Simulation summary

| formula | case | functional | remark | soft-mode fraction of the ionic dielectric constant along a | soft-mode dielectric strength normalised to the sum over all polar phonons (E ∥ b) |
|---|---|---|---|---|---|
| BaTiO3 (perovskite) | (111) epitaxial film at a biaxial misfit strain of -2%, R3m phase, pseudocubic axes chosen so that a ≤ b ≤ c | r2SCAN+rVV10 | this method missed its lab check; the cell is polar, so this may be a frozen ferroelectric's response; r2SCAN+rVV10 missed a lab check of how strain shifts anatase's soft mode | 0.61 | 0.61 |